Calculated properties

At the DFT-HSE06 level, neutral v_As (site 8 of 10) in Al8GaInAs10 (space group P1, #1) (40 atoms/cell) (remark: doubtful) shows a total spin moment ms of the cell of 0.000 μB and a maximum site-projected spin moment of 0.000 μB.
At the DFT-HSE06 level, SnGeSi2O8 (space group Cmm2, #35) shows a theoretical largest Eg near the Fermi energy of 4.480 eV and a theoretical energy gap between occupied and unoccupied states of 4.480 eV.
At the HSE06+D3(BJ) level, AlInCu2O4 (space group P-3m1, #164) shows a theoretical largest Eg near the Fermi energy of 2.024 eV and a theoretical energy gap between occupied and unoccupied states of 2.024 eV.
When Na3Sb (P63/mmc) is measured, the band gap is 1.1 eV (hexagonal, n-type photocathode). According to HSE06@PBE, Na3As-type Na3Sb has a theoretical electronic band gap of 1.02 eV.
According to DFT-PBE, neutral Cu_Hg in stannite HgCu2SiTe4 (32 atoms/cell) has an average displacement of first-nearest-neighbor atoms away from the defect site of -0.212 Å and a largest displacement magnitude among host-lattice atoms of 0.215 Å.
At the DFT-PBE level, a neutral W-on-Te antisite (next to 3 W) in WMoTe4 (space group P-6m2) (24-atom cell, from the pure elements) (remark: doubtful: it includes the strain energy of another functional's geometry) shows a formation energy of 4.40 eV.
At the DFT-PBEsol level, Fe_Co in SnCoCu2S4 (space group I-42m, #121) (1 in every 4 substituted) shows a total spin moment ms of the cell of 0.994 μB and a maximum site-projected spin moment of 2.815 μB.
According to DFT-r2SCAN, a sheet of HfSSe (space group P3m1) (1 layer) (remark: doubtful: it includes the strain energy of another functional's geometry) has an E_form of -1.68 eV/atom.